LaBi3O8 (Cm, no. 8) / LDA (remark: doubtful: it includes the strain energy of another functional's geometry) / formation energy: -1.52 eV per atom
NiAs-type chromium(II) telluride, ISPIN = 1 / r²SCAN / density of states within about 0.4 eV of the Fermi level: 0.942 states/eV per atom